DFT results

Mg₂Pt₉Ir (P4/mmm, No. 123) / PBEsol+SOC (remark: doubtful) / net spin moment 0.1 Bohr magnetons per atom